* BaPdO2 [Cmcm, no. 63]: DFT-r2SCAN total (electronic + ionic) dielectric constant 9.8
* M-fergusonite TmNbO4: DFT-r2SCAN total (electronic + ionic) dielectric constant 19.5
* Zn3Ti2O7 [Cmc21, no. 36]: DFT-r2SCAN total (electronic + ionic) dielectric constant 66.5
* RhBO3 [R-3c, no. 167]: DFT-r2SCAN total (electronic + ionic) dielectric constant 8.5
* Sr2PbO4-type Mn2GeO4: r2SCAN+U and HSE06 total (electronic + ionic) dielectric constant 14.9
* VSe [P63/mmc, no. 194]: r2SCAN and HSE06 total (electronic + ionic) dielectric constant 10.1
* C7H8MnO7 [P3221, no. 154]: r2SCAN+rVV10 and HSE06 total (electronic + ionic) dielectric constant 4.7
* MnO(SeO4) [C2/c, no. 15]: r2SCAN+U and HSE06 total (electronic + ionic) dielectric constant 16.4
* MgGaAlTe2Se2 [C2, no. 5]: r2SCAN and r2SCAN+rVV10 total (electronic + ionic) dielectric constant 8.9
* Ag5BiF8 [I-4m2, no. 119]: DFT-r2SCAN (remark: has imaginary modes) total (electronic + ionic) dielectric constant 14.0
* CaBe(PO4)F [P21/c]: DFT-r2SCAN total (electronic + ionic) dielectric constant 7.0
* ZnBeS2 [Pmc21, no. 26]: DFT-r2SCAN total (electronic + ionic) dielectric constant 7.9